OH-terminated α-cristobalite SiO2(101), 4.9 single SiOH/nm², reaction O-MoCl4* + H2 → O-MoHCl3* + HCl (co-reactant's ligand exchange; following O-H* + MoCl5 → O-MoCl4* + HCl; the grafted Mo is bonded to one O of the surface), 1.63 nm² slab cell
functional: HSE06-D3(BJ)//r2SCAN+rVV10
remark: r2SCAN+rVV10 missed its lab check on barriers
activation barrier (from the adsorbed state): 1.01 eV
transition-state energy (relative to the separated reactants): 0.92 eV
reverse barrier (from the adsorbed products): 0.50 eV
overall barrier (largest rise from any state to a later one, desorption included): 1.01 eV